First-principles data

| Formula | System | Theory | Remark | Formation energy of the final state from the neutral dangling bond and gas-phase H2O [eV] |
|---|---|---|---|---|
| near-interface Si dangling bond backed by three Si, SiO2 on Si(001), model 3 | 0.8 Å into the Si from interface 2, total charge 0, reaction: Si• + H2O → Si-OH + H | r²SCAN | one path at one site in one model; the bonds that change differ from those named; the released atom ends up bonded, not free; an end point may not be fully relaxed; the path dips below its end; the products have a lower arrangement; not checked against measurements | -0.04 |